MACE-MPA-0 (machine-learned potential) run on Au3AgZn4 in R-3m (remark: without LO-TO splitting) finished: highest phonon wavenumber at q = 0 (without LO–TO splitting) = 144 cm-1
MEAM (force field) run on CoCu6 in R-3m (remark: without LO-TO splitting) finished: highest phonon wavenumber at q = 0 (without LO–TO splitting) = 228 cm-1
PET-OMAD-S (machine-learned potential) run on Hf3Ru2Pd in P4/mmm (remark: without LO-TO splitting) finished: highest phonon wavenumber at q = 0 (without LO–TO splitting) = 190 cm-1
DFT-PBEsol run on Ti2RuCoSi2 in Pmn21 (remark: without LO-TO splitting) finished: highest phonon wavenumber at q = 0 (without LO–TO splitting) = 451 cm-1
SevenNet-l3i5 (machine-learned potential) run on Ba2Zn2PAsO in Cm (remark: without LO-TO splitting) finished: highest phonon wavenumber at q = 0 (without LO–TO splitting) = 258 cm-1
DFT-PBEsol run on Ga2AlNP2 in I-4m2 (remark: without LO-TO splitting) finished: highest phonon wavenumber at q = 0 (without LO–TO splitting) = 513 cm-1
PET-OMat-S (machine-learned potential) run on MnFeNi2 in Pmmm (remark: not the ground state; doubtful: it relaxed to a cell whose proportions differ from the given one's by over 8%; without LO-TO splitting) finished: highest phonon wavenumber at q = 0 (without LO–TO splitting) = 274 cm-1
MACE-MPA-0 (machine-learned potential) run on Sn4GeSe5 in I4 (remark: without LO-TO splitting) finished: highest phonon wavenumber at q = 0 (without LO–TO splitting) = 144 cm-1
DFT-PBEsol run on Sc2AuGa3 in P3m1 (remark: without LO-TO splitting) finished: highest phonon wavenumber at q = 0 (without LO–TO splitting) = 248 cm-1
PET-OMAD-S (machine-learned potential) run on RuPd5GeSi2 in Amm2 (remark: without LO-TO splitting) finished: highest phonon wavenumber at q = 0 (without LO–TO splitting) = 382 cm-1
PET-MAD-S 1.6+D3(BJ) (machine-learned potential) run on FrLuSe2 in R-3m (remark: without LO-TO splitting) finished: highest phonon wavenumber at q = 0 (without LO–TO splitting) = 162 cm-1
DFT-PBEsol run on ZnTiO3 in Cmc21 (remark: without LO-TO splitting) finished: highest phonon wavenumber at q = 0 (without LO–TO splitting) = 760 cm-1
MACE-MPA-0 (machine-learned potential) run on Ag3SiTe4 in I-42m (remark: without LO-TO splitting) finished: highest phonon wavenumber at q = 0 (without LO–TO splitting) = 301 cm-1
DFT-PBEsol run on In2GaTe2Se in I4mm (remark: without LO-TO splitting) finished: highest phonon wavenumber at q = 0 (without LO–TO splitting) = 134 cm-1
MACE-MPA-0 (machine-learned potential) run on Mg2TaPt3 in P4/mmm (remark: without LO-TO splitting) finished: highest phonon wavenumber at q = 0 (without LO–TO splitting) = 278 cm-1
MACE-MPA-0 (machine-learned potential) run on Nb2MoNi in P4/mmm (remark: without LO-TO splitting) finished: highest phonon wavenumber at q = 0 (without LO–TO splitting) = 199 cm-1
DFT-PBEsol run on BaIr4Si4 in I4/m (remark: without LO-TO splitting) finished: highest phonon wavenumber at q = 0 (without LO–TO splitting) = 503 cm-1
DFT-PBEsol run on La3RhIn3Sn2 in P-62m (remark: without LO-TO splitting) finished: highest phonon wavenumber at q = 0 (without LO–TO splitting) = 156 cm-1
MACE-MPA-0 (machine-learned potential) run on Ti4TaN4 in I4/m (remark: without LO-TO splitting) finished: highest phonon wavenumber at q = 0 (without LO–TO splitting) = 539 cm-1
PET-OMat-S (machine-learned potential) run on Ni3InAl2 in P4/mmm (remark: without LO-TO splitting) finished: highest phonon wavenumber at q = 0 (without LO–TO splitting) = 342 cm-1
PET-OMat-S (machine-learned potential) run on LaNi2Zn5 in Immm (remark: without LO-TO splitting) finished: highest phonon wavenumber at q = 0 (without LO–TO splitting) = 245 cm-1
EAM (force field) run on PtAu8Ag6 in R-3 (remark: without LO-TO splitting) finished: highest phonon wavenumber at q = 0 (without LO–TO splitting) = 175 cm-1
PET-MAD-S 1.6 (machine-learned potential) run on LuTlPo2 in R-3m (remark: without LO-TO splitting) finished: highest phonon wavenumber at q = 0 (without LO–TO splitting) = 118 cm-1
DFT-PBEsol run on Y3AgZn2 in P4/mmm (remark: without LO-TO splitting) finished: highest phonon wavenumber at q = 0 (without LO–TO splitting) = 151 cm-1
SevenNet-0 (machine-learned potential) run on La2ZnGa2 in C2/m (remark: without LO-TO splitting) finished: highest phonon wavenumber at q = 0 (without LO–TO splitting) = 166 cm-1
DFT-PBEsol run on Ta2MoN3 in P-62m (remark: without LO-TO splitting) finished: highest phonon wavenumber at q = 0 (without LO–TO splitting) = 700 cm-1
MACE-MPA-0 (machine-learned potential) run on Np2NSb in R-3m (remark: without LO-TO splitting) finished: highest phonon wavenumber at q = 0 (without LO–TO splitting) = 316 cm-1
SevenNet-0 (machine-learned potential) run on MgGdAg in P-62m (remark: not the ground state; without LO-TO splitting) finished: highest phonon wavenumber at q = 0 (without LO–TO splitting) = 202 cm-1
MACE-MPA-0 (machine-learned potential) run on Co3Pt5 in P4/mmm (remark: without LO-TO splitting) finished: highest phonon wavenumber at q = 0 (without LO–TO splitting) = 222 cm-1
DFT-PBEsol run on Ti5WGe2Si2 in Cmmm (remark: without LO-TO splitting) finished: highest phonon wavenumber at q = 0 (without LO–TO splitting) = 361 cm-1
PET-MAD-S 1.6 (machine-learned potential) run on eta-Ti3N2 (remark: without LO-TO splitting) finished: highest phonon wavenumber at q = 0 (without LO–TO splitting) = 544 cm-1
MACE-MPA-0 (machine-learned potential) run on Mn5Ir in P-62m (remark: without LO-TO splitting) finished: highest phonon wavenumber at q = 0 (without LO–TO splitting) = 211 cm-1